{"formula": "ordered CGe0.4Si0.6", "sg": "R3m", "xc": "LAK", "density of electronic states g(E) within roughly 0.2 eV on either side of the Fermi level [states/eV per atom]": 0.203}
{"formula": "KLi2Bi", "sg": "Pmmn", "xc": "rVV10", "remark": "doubtful: the gap is so narrow that the bands may be inverted", "average electron effective mass [m_e]": 0.09}
{"formula": "CoGe2PtSi2", "sg": "R-3m", "xc": "MS-PBEl", "average volume per atom [Å3/atom]": 15.2}
{"formula": "C4SiTiW2", "sg": "P3m1", "xc": "PBEsol", "formation energy per atom [eV/atom]": 0.22}
{"formula": "HfSc2Te4", "sg": "Cmmm", "xc": "LDA", "density of electronic states g(E) within roughly 0.2 eV on either side of the Fermi level [states/eV per atom]": 0.623}
{"formula": "Nb2AlSiGe", "sg": "Imm2", "xc": "r²SCAN", "formation energy per atom [eV/atom]": -0.33}
{"formula": "AlTe2Y", "sg": "Pm", "xc": "r²SCAN", "remark": "doubtful: this method may have relaxed the cell to another structure than the given one", "softest optical mode frequency at q = 0 (negative if unstable) [cm⁻¹]": 74.59}
{"formula": "alpha-AgGaO2", "sg": "R-3m", "case": "shear strain of +3% between the [11-20] and [0001] directions", "xc": "DD-PBE0", "calculated Eg (direct) [eV]": 3.522, "experiment": "unstrained AgGaO2 (β, Pna21): band gap = 2.1 eV"}